DFT results

Formula, Case, Theory, Remark, IR band intensity per simulation cell (electric field along the surface normal) [km/mol]
α-cristobalite SiO2(101) with 4.9 single silanols per nm², "band of the bend of OH bonded to Si (one mode per cell) at the reacting site after the step O-HfCl3* + H2S → O-HfCl2(SH)* + HCl (earlier: HfCl4 binds at O-H and loses Cl as HCl), 1.6 nm² cell", r2SCAN+rVV10, not checked against measurements; the product may have lower forms, 9.3
otherwise H-covered Si(110), "band of the symmetric Si-H stretch of SiH2 bonded to C and Si (one mode per cell) at the reacting site before the step SiH2CH3* → SiH* + CH4(g) (at two bonded surface atoms (Si-SiH2CH3 and Si-H)), 1.3 nm² cell", GGA-PBEsol, not checked against measurements, 3.1